According to r²SCAN, monoclinic O7SrV2Zn(100) [P21/c] (O-terminated, with O and SrZnVO2 beneath) has an occupied surface-state level above the bulk VBM of 0.17 eV and a mean in-plane tensile surface stress of 0.1 N/m.